compound & space group & system & functional & remark & result \\
\hline
KSn$_2$Cl$_5$ & I4/mcm, tetragonal & external pressure of 1 GPa & DFT-r2SCAN & - & hole effective mass (harmonic mean over directions) 1.248 m_0 \\
monoclinic InGaO3 & C2/m & -1.5% biaxial strain in the (001) plane & DFT-PBEsol & - & hole effective mass (harmonic mean over directions) 2.721 m_0; ΔE vs. the undeformed cell 5.137 meV per atom; ⟨σ$_∥$⟩ (tension positive) -4.169 GPa \\
Ge$_2$O$_3$H$_2$ & R$\bar{3}$, rhombohedral & [11$\bar{2}$0], [1$\bar{1}$00] shear strain component = +0.75% & r2SCAN+D3(BJ) & - & hole effective mass (harmonic mean over directions) 2.463 m_0; ΔE vs. the undeformed cell 0.029 meV per atom; shear stress τ 0.055 GPa \\
Ga3AlP3As & R3m & -3% biaxial strain in the (11-20) plane & DFT-PBEsol & - & hole effective mass (harmonic mean over directions) 0.250 m_0; ΔE vs. the undeformed cell 21.33 meV per atom; ⟨σ$_∥$⟩ (tension positive) -5.471 GPa \\
Sn$_3$Ge$_3$N$_8$ & P$\bar{6}$, hexagonal & - & DFT-PBEsol & doubtful & hole effective mass (harmonic mean over directions) 1.750 m_0 \\
cadmium metastannate (CdSnO$_3$) & C2/m, monoclinic & - & DFT-PBE & doubtful & hole effective mass (harmonic mean over directions) 2.080 m_0 \\
WMoSSe$_3$ & P3m1, trigonal & - & PBE+D3(BJ) & - & hole effective mass (harmonic mean over directions) 0.880 m_0 \\
Li$_{16}$Ta$_2$N$_8$O & R$\bar{3}$, rhombohedral & ε$_{biax}$ = +0.75% in the (0001) plane & DFT-PBE & - & hole effective mass (harmonic mean over directions) 2.872 m_0; ΔE vs. the undeformed cell 0.415 meV per atom; ⟨σ$_∥$⟩ (tension positive) 1.145 GPa \\